DFT results

P21/c-phase ZrO₂ doped with niobium (12.5% of cation sites), charge-balanced by cation vacancies (3.12% of cation sites) (relaxed lattice parameters and positions (zero stress), one Zr₂₇Nb₄O₆₄ SQS, no configurational averaging) was studied in LDA (remark: not checked against measurements), where its average high-frequency dielectric constant ε_∞ equals 5.45.

Within r2SCAN+rVV10//rev-vdW-DF2, the reaction Mo((CH3)3CN)2(N(CH3)2)2(NH2)* → Mo((CH3)3CN)2(N(CH3)2)2(NH)* + H* on Mo/N-terminated β-Mo2N(001) (remark: this method puts whole depositions too far uphill) is found to have an energy of reaction with all species adsorbed separately of 0.04 eV.

MoO2Cl2 adsorbed on a full inhibitor layer of (dimethylamino)trimethylsilane (bound by SiMe3(NMe2) + H* → SiC3H9* + C2H7N; 0.7 per nm²) on methylated amorphous SiO2 (a model of SiOCH), with 2.8 Si-CH3 and 1.4 OH per nm² (1.45 nm² cell) was studied in transition-state theory on HSE06-D3(BJ)//r2SCAN+rVV10 (remark: not checked against measurements; one patch of a glass that a learned potential made; the slab may have a lower form; with estimated vibrations), where its log10 k_des (k_des in s⁻¹) for desorption of the intact molecule at 250 °C equals 11.5 and its log10 k_des (k_des in s⁻¹) for desorption of the intact molecule at 400 °C equals 12.6.

the gas-phase dissociative ionization e⁻ + Mg(NH2)(NEt2) → Mg(NH2) + NEt2⁺ (rearranged) + 2 e⁻ was studied in ωB97M-V//ωB97X-D3(BJ) (remark: not checked against measurements), where its 0 K thermochemical limit for the reaction equals 8.19 eV.

an extra Ag atom in amorphous Ta75Si25 (relaxed from the largest voids, mean over sites) was studied in r²SCAN (remark: not checked against measurements; a learned potential made the glass), where its dissolution energy relative to bulk Ag equals 2.40 eV.

Within CCSD(T)//ωB97X-D3(BJ), the gas-phase dissociation SiMeBr2 → SiMeBr + Br (remark: not checked against measurements) is found to have an energy required to break the bond at T = 0 K of 2.58 eV.

Within LAK ΔSCF on r2SCAN geometries, a random atom in amorphous In-Zn oxide (In:Zn = 1:3) (defect-free) (remark: not checked against measurements; a learned potential made the glass) is found to have an O 1s core-level shift (CLS) averaged over 32 sites and referenced to the mean O binding energy in the defect-free film of 0.02 eV, a lowest O 1s core-level shift among 32 sites, relative to the mean O 1s binding energy of the defect-free film of -0.66 eV, a highest of 32 site-resolved oxygen 1s binding-energy shifts, with the oxygen mean in the defect-free film taken as zero of 0.62 eV, a 1-sigma scatter of the oxygen 1s core-electron binding energy shift (ΔCEBE) across 32 sites of 0.30 eV, a chemical shift of the O 1s binding energy with respect to its average in the defect-free film, averaged over the 6 O atoms bound to 2 In and 2 Zn of 0.05 eV and a chemical shift of the O 1s binding energy with respect to its average in the defect-free film, averaged over the 3 O atoms bound to 3 In and 1 Zn of 0.09 eV.

Within r2SCAN+rVV10, free-standing single layer of 1T-HfSe₂ with one adsorbed fluorine atom (remark: a shallow level, mostly set by the cell's size; depends on the cell's size; such values missed their lab check) is found to have an acceptor ionization energy (1-/0) of 0.18 eV, a charge-state transition level (1-/0) under the CBM of 0.77 eV and a (0/-1) charge transition level relative to the vacuum level of -5.72 eV.

Within RPBE, substitutional Ge (GeCo) in hcp cobalt (No. 194) (remark: this method missed its lab check) is found to have a ΔE_f at a hydrostatic volume change ΔV/V_0 = -1.5% of 40 meV, a ΔE_f at a hydrostatic volume change ΔV/V_0 = +1.5% of -41 meV, an E_f(ε) − E_f(0) for biaxial strain ε = -2% in the (001) plane of 60 meV, an E_f(ε) − E_f(0) for biaxial strain ε = +2% in the (001) plane of -98 meV, a formation energy change ΔE_form (uniaxial stress ∥ [100], -1% strain) of 8 meV and a formation energy change ΔE_form (uniaxial stress ∥ [100], +1% strain) of -14 meV.

Within r2SCAN+rVV10, a slab model of the monoclinic ZrO₂ (1̄01) surface (P21/c, free-standing, 10 cation layers) (clean surface) (remark: the same calculation in HSE06 missed its lab check; the k-mesh can miss a band edge) is found to have an ionization energy from the bulk VBM averaged over both surfaces of 6.56 eV.

gaseous Bi(OH)3 (name: trihydroxobismuth) was studied in ωB97M-V without VV10//ωB97X-D3(BJ) (remark: not checked against measurements), where its rotationally averaged electronic polarisability in the static limit equals 8.19 Å^3.

An O atom (bonded to 4 In; 2.85 Å from the defect) at an O vacancy (charge +2; the missing O was bonded to 2 In and 1 Zn; nearest metals Zn at 2.0 Å, In at 2.4 Å, In at 2.5 Å, In at 3.4 Å and In at 3.5 Å) in amorphous In-Ga-Zn-O (In:Ga:Zn = 5:1:3) was studied in LAK on r2SCAN geometries (remark: such values missed their lab check; a learned potential made the glass), where its ¹⁷O NMR quadrupolar coupling parameter C_Q equals -2.55 MHz.

A Ga atom (neighbours O at 1.80, 1.82, 1.84 and 1.85 Å; nearest metal Ga at 2.83 Å; 2.65 Å from the defect) at interstitial H (charge 0; as H on metal; nearest metals Ga at 1.8 Å, Ga at 2.2 Å, Ga at 2.6 Å, Ga at 2.8 Å and Ga at 3.4 Å) in Ga₂O₃ in the amorphous phase was studied in HSE06 on r2SCAN geometries (remark: a learned potential made the glass; this method's Ga and In couplings were 30 to 70% too small in two measured radicals; the isotropic part lacks core polarization; this form is never the stable one in HSE06), where its a_iso for ⁶⁹Ga equals -16.7 MHz, its smallest-magnitude principal component of the ⁶⁹Ga HFC tensor equals -16.4 MHz, its ⁶⁹Ga hyperfine tensor eigenvalue of second-largest magnitude equals -16.5 MHz and its ⁶⁹Ga hyperfine principal value (largest in magnitude) equals -17.3 MHz.

Within LDA, layer-ordered wurtzite GaN with Sc on 25% of cation sites, all in every second (0001) cation layer (single-domain configuration, supercell of Ga₃₆Sc₁₂N₄₈, σ_ij = 0 for all components) (remark: not checked against measurements) is found to have a piezoelectric coefficient e33 of 1.22 C/m², a piezoelectric coefficient e31 of -0.46 C/m², a piezoelectric coefficient e15 of -0.33 C/m² and an e31,f of -0.96 C/m².

thin melt-quenched Ru film on fcc Ir(100) (layer coverage 27 nm⁻², mean over 2 configurations, surface supercell area 118 Å²) was studied in r²SCAN (remark: not checked against measurements; a learned potential made the layer; so thin a layer can crystallize, which makes the result depend on the cell), where its fraction of reflected electrons with conserved in-plane wavevector equals 0.78 and its interband reflection fraction for electrons equals 0.22.

Within optB88-vdW//rev-vdW-DF2, an adlayer of atomic Br on Si-terminated HfSi(210) (axes b < c < a) (1.07 nm² cell) (remark: not checked against measurements; at best metastable in rev-vdW-DF2; may be far too high, as forms that rebuild the surface were set aside) is found to have an E_form per adsorbate (mean, 11.2 nm⁻², Br₂(g) reference) of -1.25 eV.